First-principles data

1. Ba$_{2}$N (11-20) (R-3m), film 7.9 angstroms in thickness: AM05 DOS within ~0.2 eV of E$_{F}$ 0.305 states/eV per atom
2. In2GaSeS3 (P3m1), sheet, 1 layer: r2SCAN+rVV10 DOS within ~0.2 eV of E$_{F}$ 0.422 states/eV per atom
3. ZrTe2 (P-3m1), sheet, 2 layers: DFT (PBE) DOS within ~0.2 eV of E$_{F}$ 0.311 states/eV per atom
4. TaC (F-43m): DFT (LDA) DOS within ~0.2 eV of E$_{F}$ 0.373 states/eV per atom, ⟨v$_{F}$⟩ 6.751 10⁵ m/s
5. rock-salt HfN (Fm-3m), (110) surface, 4.8 Å film: DFT (PBE) DOS within ~0.2 eV of E$_{F}$ 0.636 states/eV per atom
6. CoNiSi$_{4}$ (11-20) (R-3m), film 3.8 angstroms in thickness: DFT (PBE) (remark: doubtful) DOS within ~0.2 eV of E$_{F}$ 0.506 states/eV per atom
7. Ta$_{3}$CN$_{2}$ (010) (Amm2), film 18.3 angstroms in thickness: DFT (PBE) DOS within ~0.2 eV of E$_{F}$ 0.343 states/eV per atom
8. TaWSi$_{4}$ (100) (Cmmm), film 4.6 angstroms in thickness: DFT (PBEsol) DOS within ~0.2 eV of E$_{F}$ 0.830 states/eV per atom
9. MnFePdNi (Pmm2): DFT (PBEsol) DOS within ~0.2 eV of E$_{F}$ 0.887 states/eV per atom, ⟨v$_{F}$⟩ 3.053 10⁵ m/s, spin polarization around the Fermi energy -41.98 %, largest atomic spin magnetic moment 3.249 μB
10. ZrN (P6$_{3}$/mmc): DFT (PBE) DOS within ~0.2 eV of E$_{F}$ 0.271 states/eV per atom
11. TiNbCN (P3m1), (11-20) surface, 5.9 Å film: DFT (PBEsol) DOS within ~0.2 eV of E$_{F}$ 0.562 states/eV per atom
12. YTaSe₆ (Pm), free-standing 2D crystal, number of layers: 2: DFT (r2SCAN) DOS within ~0.2 eV of E$_{F}$ 0.226 states/eV per atom
13. Au (Fm-3m): PW91 DOS within ~0.2 eV of E$_{F}$ 0.285 states/eV per atom, ⟨v$_{F}$⟩ 13.42 10⁵ m/s
14. RuCoAl$_{2}$ (P2$_{1}$): DFT (LDA) DOS within ~0.2 eV of E$_{F}$ 0.760 states/eV per atom
15. Ti$_{3}$Sn (001) (Cmcm), film 9.4 angstroms in thickness: DFT (PBEsol) DOS within ~0.2 eV of E$_{F}$ 1.373 states/eV per atom
16. Sc$_{2}$In (11-20) (P6$_{3}$/mmc), film 5.0 angstroms in thickness: DFT (PBEsol) DOS within ~0.2 eV of E$_{F}$ 1.880 states/eV per atom